Simulation summary

| Crystal | Space group | Functional | Remark | Mixing enthalpy with respect to P3m1 CdHgSTe and P3m1 CdHgSSe [meV atom⁻¹] |
|---|---|---|---|---|
| Cd3Hg3S3Te2Se | P31m | HSEsol | doubtful: it includes the strain energy of another functional's geometry | 0.495 |